Computed values

When a sheet of TaMoS4 is calculated with DFT-PBEsol (remark: doubtful: the cell and its end members may not have kept one structure), the E_mix (reference: MoS2 and TaS2 sheets of the same type) is 15.56 meV/atom.